Computed values

Calculations on Sc on the Nb site (Sc_Nb) in palmierite-type Ba3Nb2O8 (on 1 of 4 sublattice sites) with PBEsol yield a net spin moment of the cell of 2 μB and a largest spin moment on one atom of 0.467 μB.

With r2SCAN+rVV10, we obtain for Au substituting for Zn in Li2ZnSnS4 (space group Pc) (12.5% Au) a net spin moment of the cell of 1 μB and a largest spin moment on one atom of 0.261 μB.

With LDA, we obtain for Cd on the Ga site (Cd_Ga) in rhombohedral GaAl4P2As3 (space group R3m, #160) (on 1 of 4 sublattice sites) (remark: doubtful: the moment doesn't fit the electron count, so bands are partly filled on this k-mesh) a net spin moment of the cell of 0.551 μB and a largest spin moment on one atom of 0.069 μB.

With PBEsol, we obtain for a neutral Ti vacancy defect (v_Ti) (11-fold site) in rhombohedral Ti2Fe3As2 (space group R3m, #160) (simulation box of 28 atoms) (remark: doubtful: the moment doesn't fit the electron count, so bands are partly filled on this k-mesh) a net spin moment of the cell of 2.799 μB and a largest spin moment on one atom of 0.880 μB.

With PBEsol, we obtain for Al substituting for Hg in Ag2HgGeS2Se2 (space group C2) (1 in 4) (remark: doubtful) a net spin moment of the cell of 0.221 μB and a largest spin moment on one atom of 0.017 μB.

With r2SCAN, we obtain for a neutral Mg vacancy defect (v_Mg) (site 2 of 3) in rhombohedral Mg3CdZn2S6 (space group R3m, #160) (simulation box of 48 atoms) a net spin moment of the cell of 1.941 μB and a largest spin moment on one atom of 0.412 μB.

With HSE06, we obtain for Hf substituting for In (site 2 of 2) in In2Al2BAs5 (space group R3m) (1 in 8) (remark: doubtful) a net spin moment of the cell of 0.500 μB and a largest spin moment on one atom of 0.210 μB.

With ωB97X, we obtain for Cu substituting for B in w-BN (substitution level 1/24) a net spin moment of the cell of 2 μB and a largest spin moment on one atom of 0.788 μB.

With PBEsol+SOC, we obtain for a neutral O vacancy in BaMnPtO6 (space group P312) (27-atom cell) (remark: doubtful: the moment doesn't fit the electron count, so bands are partly filled on this k-mesh) a net spin moment of the cell of 5.153 μB, a largest spin moment on one atom of 2.211 μB and a largest orbital moment on one atom, in size of 0.084 μB.

With AM05, we obtain for Ta on the Ag site (Ta_Ag) in chalcopyrite AgInS2 (space group I-42d, #122) (on 1 of 10 sublattice sites) (remark: doubtful: the moment doesn't fit the electron count, so bands are partly filled on this k-mesh) a net spin moment of the cell of 1.258 μB and a largest spin moment on one atom of 0.562 μB.

Calculations on O substituting for N in UNCl (space group P4/nmm) (1 in 8) with OFR2 yield a net spin moment of the cell of 17 μB and a largest spin moment on one atom of 2.141 μB.

Calculations on Cr substituting for Ag in AgNCO (space group Cmcm) (1 in 8) with M05-2X yield a net spin moment of the cell of 5 μB and a largest spin moment on one atom of 4.214 μB.

Calculations on vanadium on the Zr site (next to 6 S) in trigonal Zr3S4Se2 (space group P-3m1, #164) (16.7% V-doped) with PBEsol+SOC yield a net spin moment of the cell of 1.016 μB, a largest spin moment on one atom of 1.328 μB and a largest orbital moment on one atom, in size of 0.031 μB.

Calculations on vanadium on the Zr site in tetragonal BaZrO3 (space group I4/mcm, #140) (on 1 of 8 sublattice sites) with r2SCAN yield a net spin moment of the cell of 1 μB and a largest spin moment on one atom of 0.844 μB.

Calculations on Te on the Br site (Te_Br) in tetragonal Sr2H2BrI (space group P4mm, #99) (on 1 of 4 sublattice sites) with r2SCAN yield a net spin moment of the cell of 1 μB and a largest spin moment on one atom of 0.591 μB.

With vdW-DF-C09, we obtain for a neutral Ga vacancy (next to 1 In and 3 Se) in InGaSeTe (space group R3m) (32-atom cell) (remark: doubtful: the moment doesn't fit the electron count, so bands are partly filled on this k-mesh) a net spin moment of the cell of 0.673 μB and a largest spin moment on one atom of 0.087 μB.